Calculated properties

AlB<sub>3</sub>P<sub>4</sub> [No. 215]; r2SCAN (remark: doubtful: it includes the strain energy of another functional's geometry); mixing energy relative to BP and AlP in the F-43m structure 271.3 meV per atom
AlBP2 [P-4m2]; PBE+D3(BJ) (remark: doubtful: it includes the strain energy of another functional's geometry); mixing energy relative to BP and AlP in the F-43m structure 265.6 meV per atom